[SevenNet-0 (machine-learned potential)] rhombohedral BiKO2 (R-3m, rhombohedral): Hill-averaged shear modulus G_H = 31.01 GPa, Hill-averaged Young's modulus = 78.80 GPa, C11 = 112.8 GPa, C12 = 35.65 GPa, C13 = 31.74 GPa, C33 = 93.81 GPa